DFT results

Crystal	System	Method	Remark	Passivation reaction energy (negative if exothermic) exchanging atoms with α-rhombohedral B and Si (Fermi level at mid-gap of Si) [eV]
a Si dangling bond (backed by three Si) with B in place of the Si near the interface of Si2N2O on Si(001)	1.0 Å into the Si from interface 2	DFT-r2SCAN	one site in one model; not checked against measurements	0.91